Al₂NP (space group P3m1) (biaxial ε_∥ = -1.5%, (0001) plane) was studied in B3LYP, where its calculated smallest direct gap equals 0.587 eV. Within PET-OMat-S (machine-learned potential), L12 Fe3Pt (space group Pm-3m) (+2% uniaxial strain along [001], other dimensions held) is found to have an energy relative to the unstrained cell of 2.714 meV/atom and a uniaxial stress, positive in tension of 3.444 GPa.